First-principles data

HISS run on a C dangling bond (backed by three C, a C on a Si site of the top layer) with added Br near the interface of SiO2 on the polar faces of 4H-SiC (model 4), 1.1 Å into the 4H-SiC from interface 1, the Si face, (0001), of 4H-SiC against SiO2 (remark: one site in one model; the site was built around H, so may be tight; a lower structure may be missing; its depth differs with its charge; not checked against measurements) finished: dissociation energy for release of a free Br atom, defect charge q = 0 in both initial and final states = 1.47 eV, binding energy with respect to free atomic bromine (positive when bound) for E_F at the valence band edge of 4H-SiC = -0.20 eV, E_bind(Br) (isolated-atom reference, exothermic positive, E_F at midgap of 4H-SiC) = 1.47 eV, energy cost of removing the bound Br as a free atom with E_F at the conduction band edge of 4H-SiC = 1.47 eV